{"compound": "As₄Ca₃Ga₂", "space_group": "Pnnm", "method": "HSE06", "theoretical energy gap [eV]": 0.8}
{"compound": "AuO₈P₂Tc", "space_group": "P1̄", "method": "HSE06", "theoretical energy gap [eV]": 2.0}
{"compound": "Al₃BaPt₂", "space_group": "C2/m", "method": "r²SCAN", "theoretical energy gap [eV]": 0.0}
{"compound": "Br₆CaCl₂Sr₃", "space_group": "C2/m", "method": "HSE06", "theoretical energy gap [eV]": 5.8}
{"compound": "Co₂F₆Zn", "space_group": "P3̄1m", "method": "r2SCAN+U", "theoretical energy gap [eV]": 3.7}
{"compound": "C₆H₁₀CoN₂O₈", "space_group": "C2/c", "method": "HSE06", "theoretical energy gap [eV]": 3.6}
{"compound": "F₈GaTl₅", "space_group": "F4̄3m", "method": "HSE06", "theoretical energy gap [eV]": 4.7}
{"compound": "barium tetraphosphate (Ba₃P₄O₁₃)", "space_group": "P1", "method": "HSE06", "theoretical energy gap [eV]": 7.1}
{"compound": "Na₃Pa₂Se₆Y", "space_group": "C2/m", "method": "HSE06", "theoretical energy gap [eV]": 0.0}
{"compound": "Ba₂O₃Pt", "space_group": "Immm", "method": "HSE06", "theoretical energy gap [eV]": 1.7}
{"compound": "MoAs2S", "space_group": "C2/m", "method": "HSE06", "theoretical energy gap [eV]": 0.0}
{"compound": "FeMg₁₄O₁₆Zn", "space_group": "Pmmm", "method": "r2SCAN+U", "theoretical energy gap [eV]": 3.2}
{"compound": "Ca₆N₂Sn₃Sr", "space_group": "Cmmm", "method": "HSE06", "theoretical energy gap [eV]": 0.0}
{"compound": "titanite (calcium titanium silicate)", "space_group": "C2/c", "method": "GW (G0W0@r2SCAN)", "theoretical energy gap [eV]": 5.3}
{"compound": "PdRhGeO6", "space_group": "P42nm", "method": "HSE06", "theoretical energy gap [eV]": 1.5}
{"compound": "AgAlSr₂Zn₆", "space_group": "C2/m", "method": "r²SCAN", "theoretical energy gap [eV]": 0.0}
{"compound": "Cr₂K₂O₆Sn", "space_group": "C2/m", "method": "HSE06", "theoretical energy gap [eV]": 4.8}
{"compound": "As₂CaIn₂", "space_group": "P6₃/mmc", "method": "HSE06", "theoretical energy gap [eV]": 0.6}
{"compound": "Y2GeBr2", "space_group": "P-3m1", "method": "r2SCAN+rVV10", "theoretical energy gap [eV]": 0.3}
{"compound": "Al₂BeSe₄", "space_group": "I4̄", "method": "HSE06", "theoretical energy gap [eV]": 3.3}
{"compound": "iron dititanate (FeTi₂O₅)", "space_group": "C2/c", "method": "HSE06", "theoretical energy gap [eV]": 1.9}
{"compound": "MgMn₃Se₄", "space_group": "Pmn2₁", "method": "HSE06", "theoretical energy gap [eV]": 3.2}
{"compound": "F₆KNaSn", "space_group": "P312", "method": "HSE06", "theoretical energy gap [eV]": 8.0}
{"compound": "Na3FeRh2O6", "space_group": "C2/m", "method": "HSE06", "theoretical energy gap [eV]": 2.9}
{"compound": "InO₈V₂Y", "space_group": "I4̄m2", "method": "HSE06", "theoretical energy gap [eV]": 4.2}
{"compound": "O₈PaPuV₂", "space_group": "P1", "method": "r2SCAN+U", "theoretical energy gap [eV]": 0.5}
{"compound": "As₂PtSi₃", "space_group": "P1", "method": "HSE06", "theoretical energy gap [eV]": 0.8}
{"compound": "LaSe₃V", "space_group": "Pnma", "method": "HSE06", "theoretical energy gap [eV]": 0.7}
{"compound": "ordered Hf₀.₇₅Ti₀.₂₅P", "space_group": "P3m1", "method": "r²SCAN", "theoretical energy gap [eV]": 0.0}
{"compound": "C₃KN₅O₄", "space_group": "P2₁/c", "method": "r²SCAN", "theoretical energy gap [eV]": 1.6}
{"compound": "CsAsF6", "space_group": "R-3", "method": "HSE06", "theoretical energy gap [eV]": 8.4}
{"compound": "Mg3PdCu2", "space_group": "P4/mmm", "method": "r²SCAN", "theoretical energy gap [eV]": 0.0}